Simulation summary

When SnGe2Si (R3m) is calculated with DFT (r2SCAN), the formation energy is 0.1 eV per atom.
We ran DFT (r2SCAN) on Mg$_{2}$InN (P6$_{3}$/mmc) and found that its formation energy is -0.6 eV per atom.
When AgTa$_{3}$V$_{2}$O$_{13}$ (P1) is calculated with r²SCAN+rVV10, the formation energy is -2.7 eV per atom.
When Li2BaMg6Ti6O20 (R-3) is calculated with r²SCAN+U, the formation energy is -3.1 eV per atom.
We ran DFT (r2SCAN) on Ag$_{2}$Ge$_{13}$O$_{24}$ (P2$_{1}$/c) and found that its formation energy is -1.6 eV per atom.
When beta-BaZn$_{2}$As$_{2}$ (I4/mmm) is calculated with r²SCANh, the formation energy is -0.8 eV per atom.
When Li$_{7}$Ag$_{2}$As$_{3}$ (P6$_{3}$/mcm) is calculated with r²SCAN+rVV10, the formation energy is -0.6 eV per atom.
When Ra$_{3}$SnSi$_{3}$Se (Cc) is calculated with r²SCAN+rVV10, the formation energy is -0.9 eV per atom.
When TbNi3GaB (P6/mmm) is calculated with revTPSS, the formation energy is -0.6 eV per atom.
When CaCuMnO4 (Pmc21) is calculated with r²SCAN+U, the formation energy is -2.0 eV per atom.
When Li2Mg2Hg3Al2S9 (P1) is calculated with r²SCAN+rVV10, the formation energy is -1.1 eV per atom.
When Gd$_{5}$Lu$_{3}$O$_{12}$ (R-3) is calculated with DFT (r2SCAN), the formation energy is -3.8 eV per atom.
When dysprosium(III) iodate (Dy(IO$_{3}$)$_{3}$) (P2$_{1}$/c) is calculated with DFT (r2SCAN), the formation energy is -1.1 eV per atom. In the lab, Dy(IO3)3 (phase not stated) shows a formation enthalpy of -329 kcal/mol (298 K).
When BeB$_{2}$C$_{2}$ (P-42$_{1}$m) is calculated with DFT (r2SCAN), the formation energy is 0.1 eV per atom.
We ran DFT (r2SCAN) on Nd$_{10}$SiO$_{4}$(AsO$_{4}$)$_{9}$ (I-4) and found that its formation energy is -2.6 eV per atom.
We ran DFT (r2SCAN) on CsYSc4Zr2N8 (R-3m) and found that its formation energy is -1.8 eV per atom.
We ran DFT (r2SCAN) on Ti$_{4}$CoGa (P4/mcc) (spin polarisation off) and found that its formation energy is -0.3 eV per atom.
When TlAg$_{6}$V$_{5}$F$_{36}$ (C2/m) is calculated with DFT (r2SCAN), the formation energy is -2.4 eV per atom.
When Ag$_{15}$AuHg$_{3}$In$_{5}$ (C2/m) is calculated with DFT (r2SCAN), the formation energy is 0.0 eV per atom.
When cubic tin(II) tungstate is calculated with DFT (r2SCAN), the formation energy is -2.0 eV per atom. When SnWO4 (phase not stated) is measured, the formation enthalpy is -1163 kJ/mol (298 K).
We ran DFT (r2SCAN) on Zr$_{2}$Pd$_{2}$CuAu$_{3}$ (P2$_{1}$/m) and found that its formation energy is -0.6 eV per atom.
When Mg$_{3}$IrO$_{6}$ (Ia-3) is calculated with DFT (r2SCAN), the formation energy is -2.1 eV per atom.
When RaLa$_{24}$As$_{23}$ (I422) is calculated with DFT (r2SCAN), the formation energy is -1.4 eV per atom.
We ran r²SCAN+rVV10 on Cs$_{2}$Be$_{17}$NiHf$_{18}$Te$_{18}$ (C2) and found that its formation energy is -0.7 eV per atom.
We ran DFT (r2SCAN) on Ac$_{2}$C$_{2}$N (C2/m) and found that its formation energy is -0.6 eV per atom.
We ran r²SCAN+rVV10 on Cu3Ga5As2Te6 (I-43m) and found that its formation energy is -0.3 eV per atom.
When Cd23PtSe24 (Cm) is calculated with hybrid DFT (HSE06), the formation energy is -0.6 eV per atom.
When Ca3Dy2O6 (C2/m) is calculated with DFT (r2SCAN), the formation energy is -3.4 eV per atom.
We ran DFT (r2SCAN) on Pa$_{3}$As$_{4}$ (I-43d) and found that its formation energy is -1.2 eV per atom.
We ran r²SCANh on Lu15MgTi7SbO40 (P1) and found that its formation energy is -3.5 eV per atom.
When W$_{26}$C$_{27}$ (P-6m2) is calculated with DFT (r2SCAN), the formation energy is -0.1 eV per atom.
We ran DFT (r2SCAN) on Ti$_{9}$Si$_{2}$C$_{8}$ (P6$_{3}$/mmc) and found that its formation energy is -0.9 eV per atom.